Simulation summary

R8 Ge (R-3)
functional: r²SCAN
remark: doubtful: it includes the strain energy of another functional's geometry
energy with respect to the hexagonal diamond structure: 154.6 meV atom⁻¹